| formula | space group | case | theory | remark | reciprocal of the direction-averaged inverse hole effective mass [m₀] |
|---|---|---|---|---|---|
| BiSbTe3 | P2/m | 2D sheet, 1-layer | r2SCAN+D3(BJ) | doubtful | 0.264 |